Crystal & Space group & System & Functional & Small-strain Young's modulus [GPa] \\
\hline
titanium disilicide & Fddd & C54 structure, axes b < a < c, in tension along [001], other stresses relaxed & r2SCAN & 421 \\